Calculated properties

When Cd substituting for Ta in Ta4N5 (I4/m, no. 87) is calculated with RPBE on r²SCAN geometries (remark: not checked against measurements), the solution energy (against bulk Cd and bulk Ta) is 4.66 eV.

When Al substituting for Hf in hafnium monocarbide (Fm-3m, no. 225) is calculated with DFT (r2SCAN) (remark: not checked against measurements), the solution energy (against bulk Al and bulk Hf) is 4.11 eV.